DFT results

| compound | space group | case | functional | remark | result |
|---|---|---|---|---|---|
| HfGe2 | Cmcm | (010) surface, 22.1 Å film | PBEsol | - | average nearest-neighbor distance 2.686 Å; separation of the film's two opposite outermost atomic planes 20.22 Å; min. internuclear distance 2.616 Å |
| Li3Cl2I | No. 139 | (100) facet, film thickness 11.6 Å | PBEsol | - | average nearest-neighbor distance 2.515 Å; separation of the film's two opposite outermost atomic planes 10.75 Å; min. internuclear distance 2.382 Å |
| CoPtGeSi | Pmc21 | (010) surface, 6.0 Å film | r2SCAN | - | average nearest-neighbor distance 2.289 Å; separation of the film's two opposite outermost atomic planes 4.557 Å; min. internuclear distance 2.249 Å |
| HfMoC | No. 156 | (11-20) facet, film thickness 4.7 Å | PBE | - | average nearest-neighbor distance 2.086 Å; separation of the film's two opposite outermost atomic planes 3.140 Å; min. internuclear distance 1.996 Å |
| HfCoNiSi2 | No. 12 | (010) facet, film thickness 5.5 Å | r2SCAN | - | average nearest-neighbor distance 2.313 Å; separation of the film's two opposite outermost atomic planes 4.122 Å; min. internuclear distance 2.163 Å |
| In2CuIrSn2 | R-3m | (11-20) surface, 6.7 Å film | LDA | - | average nearest-neighbor distance 2.663 Å; separation of the film's two opposite outermost atomic planes 4.741 Å; min. internuclear distance 2.615 Å |
| NiAs-type CrTe | P63/mmc | (11-20) surface, 4.1 Å film | PBE | - | average nearest-neighbor distance 2.744 Å; separation of the film's two opposite outermost atomic planes 2.758 Å; min. internuclear distance 2.744 Å |
| Hf2Ge | - | thin (101)-oriented layer, roughly 8 Å in thickness, outermost Hf sites occupied by Al | PBEsol | - | average nearest-neighbor distance 2.686 Å; separation of the outermost nuclei along the surface normal 6.587 Å; substituent–host nearest-neighbor distance in the film 2.562 Å |
| Ga2AlPAs2 | P3m1 | (11-20) surface, 8.0 Å film | PBE | - | average nearest-neighbor distance 2.411 Å; separation of the film's two opposite outermost atomic planes 6.637 Å; min. internuclear distance 2.339 Å |
| Al3N2As | No. 44 | (100) facet, film thickness 9.9 Å | PBE | - | average nearest-neighbor distance 1.971 Å; separation of the film's two opposite outermost atomic planes 9.834 Å; min. internuclear distance 1.815 Å |
| InI | No. 63 | (001) facet, film thickness 9.4 Å | PBEsol | - | average nearest-neighbor distance 3.162 Å; separation of the film's two opposite outermost atomic planes 7.107 Å; min. internuclear distance 3.132 Å |
| ScAg2 | - | thin (001)-oriented layer, roughly 14 Å in thickness, outermost Ag sites occupied by Cu | PBE | - | average nearest-neighbor distance 2.820 Å; separation of the outermost nuclei along the surface normal 11.43 Å; substituent–host nearest-neighbor distance in the film 2.754 Å |
| ThAgPO | No. 129 | (100) facet, film thickness 9.9 Å | r2SCAN | - | average nearest-neighbor distance 2.438 Å; separation of the film's two opposite outermost atomic planes 8.047 Å; min. internuclear distance 2.193 Å |
| CdZn2S2Se | No. 44 | (100) facet, film thickness 3.9 Å | PBEsol | - | average nearest-neighbor distance 2.297 Å; separation of the film's two opposite outermost atomic planes 3.968 Å; min. internuclear distance 2.234 Å |
| Pd | - | thin (110)-oriented layer, roughly 8 Å in thickness, outermost Pd sites occupied by Pt | PBE | - | average nearest-neighbor distance 2.688 Å; separation of the outermost nuclei along the surface normal 6.730 Å; substituent–host nearest-neighbor distance in the film 2.687 Å |
| PdNiGe2 | No. 31 | (100) facet, film thickness 7.0 Å | r2SCAN | - | average nearest-neighbor distance 2.366 Å; separation of the film's two opposite outermost atomic planes 5.227 Å; min. internuclear distance 2.286 Å |
| TiPtSi | No. 62 | (010) facet, film thickness 3.8 Å | PBE | - | average nearest-neighbor distance 2.519 Å; separation of the film's two opposite outermost atomic planes 2.429 Å; min. internuclear distance 2.487 Å |
| TiVMnFe | P4mm | (110) surface, 4.1 Å film | PBEsol | doubtful | average nearest-neighbor distance 2.286 Å; separation of the film's two opposite outermost atomic planes 2.183 Å; min. internuclear distance 2.239 Å |
| Hf2SSe2Te | Pm | sheet, 1 layer | r2SCAN+D3(BJ) | - | average nearest-neighbor distance 2.633 Å; separation of the outermost nuclei along the surface normal 3.368 Å; a 3.780 Å; b-axis lattice constant 6.529 Å |
| CdZnSe2 | R3m | (11-20) surface, 8.1 Å film | LDA | - | average nearest-neighbor distance 2.427 Å; separation of the film's two opposite outermost atomic planes 6.882 Å; min. internuclear distance 2.360 Å |
| SnO2 | No. 186 | 2D sheet, number of layers: 2 | r2SCAN+D3(BJ) | - | average nearest-neighbor distance 2.094 Å; separation of the outermost nuclei along the surface normal 6.391 Å; avg. interlayer spacing 4.410 Å |
| ZnI2 | No. 137 | 2D sheet, number of layers: 3 | r2SCAN+D3(BJ) | - | average nearest-neighbor distance 2.623 Å; separation of the outermost nuclei along the surface normal 15.77 Å; avg. interlayer spacing 6.279 Å |
| RuIr | No. 187 | (11-20) facet, film thickness 5.4 Å | PBEsol | - | average nearest-neighbor distance 2.552 Å; separation of the film's two opposite outermost atomic planes 3.828 Å; min. internuclear distance 2.543 Å |
| rutile HfO2 | - | (001) facet, film thickness 8.1 Å | PBE | - | average nearest-neighbor distance 2.010 Å; separation of the film's two opposite outermost atomic planes 6.428 Å; min. internuclear distance 1.956 Å |